Calculated properties

* Cd3Zn12CoSe16 (I-43m): r²SCAN density 5.35 g/cm³, energy above competing phases 13 meV/atom, cohesive energy 2.85 eV/atom
* Mn<sub>5</sub>Fe<sub>5</sub>Si<sub>6</sub> (manganese iron silicide) (Amm2), (100) slab: r²SCAN surface energy 1.86 J/m2